DyFrSe2 (R-3m, No. 166) by r2SCAN+rVV10 (remark: 4f moments left out) => net spin moment 0.00 μ_B/atom
Co4EuKP4 (Cmmm, No. 65) by r2SCAN (remark: the magnetic order is undecided) => net spin moment 0.84 μ_B/atom
ZnTl2B2O5 (P-1, No. 2) by r2SCAN => net spin moment 0.00 μ_B/atom
CsMoS2O8 (P-3, No. 147) by r2SCAN+U (remark: the magnetic order is undecided) => net spin moment 0.25 μ_B/atom
Ra5Sb4Te3 (P-3m1, No. 164) by r2SCAN+rVV10 => net spin moment 0.00 μ_B/atom
NpNaO4 (Cmmm, No. 65) by r2SCAN => net spin moment 0.00 μ_B/atom
Ta3Ca2KO10 (P21/c, No. 14) by r2SCAN => net spin moment 0.00 μ_B/atom
MoW12Ta3N24 (P63/mcm, No. 193) by r2SCAN => net spin moment 0.00 μ_B/atom
Be2V2O7 (P-1) by r2SCAN+rVV10 => net spin moment 0.00 μ_B/atom
Pd6ScCa (P4/mmm, No. 123) by r2SCAN => net spin moment 0.00 μ_B/atom
RuTiAgO6 (Cmmm, No. 65) by r2SCAN => net spin moment 0.00 μ_B/atom
Pt5Th (F-43m, No. 216) by r2SCAN => net spin moment 0.00 μ_B/atom
FeMnSi2N4 (Pc, No. 7) by r2SCAN => net spin moment 0.12 μ_B/atom
TaIr3Pd2 (P-3m1) by r2SCAN => net spin moment 0.00 μ_B/atom
Ag3Po2 (Pmma) by r2SCAN => net spin moment 0.00 μ_B/atom
MoBi23As8Te24 (P1, No. 1) by r2SCAN+rVV10 => net spin moment 0.05 μ_B/atom
GaMn11Ge11BO36 (P1, No. 1) by HSE06 (remark: the magnetic order is undecided) => net spin moment 0.08 μ_B/atom
LiMg7GeV15O32 (P1) by r2SCAN+U (remark: the magnetic order is undecided) => net spin moment 0.11 μ_B/atom
MgHfB2O6 (R-3, No. 148) by r2SCANh => net spin moment 0.00 μ_B/atom
Ni2K2Si2O7 (C2/m, No. 12) by r2SCAN+U => net spin moment 0.00 μ_B/atom
Ag2BaSiSe4 (Ama2, No. 40) by r2SCAN+rVV10 => net spin moment 0.00 μ_B/atom
Ba6Nd2YMo3O18 (C2/m) by r2SCAN+U (remark: 4f moments left out) => net spin moment 0.00 μ_B/atom
Zn2TlCl5 (Fd-3m, No. 227) by r2SCAN+rVV10 => net spin moment 0.00 μ_B/atom
Al2La4CsSi8 (P-3m1, No. 164) by r2SCAN => net spin moment 0.00 μ_B/atom